DFT results

La2RuAlO6 [C2/m] by PBE -> volume per atom 12.0 Å3/atom